SnCl4 adsorbed on bare NiSi(010), in the setting Pnma, whose b is the shortest axis, coverage 0.89 per nm², intact by rev-vdW-DF2 (remark: not checked against measurements; may include a relaxation of the slab itself; partly dissociated, with a bond stretched by over 18%; the thin slab distorts; the surface is metastable, as it has a lower form; at best metastable, as a reacted form is lower in r2SCAN+rVV10) => adsorption energy (negative if bound) -3.48 eV
AlMe2Cl adsorbed on Si(111), with one OH on each top Si atom, coverage 0.87 per nm², intact by rev-vdW-DF2//r2SCAN+rVV10 (remark: not checked against measurements; an idealized termination; counts from the monomer, though the vapour can be largely dimers) => adsorption energy (negative if bound) -1.45 eV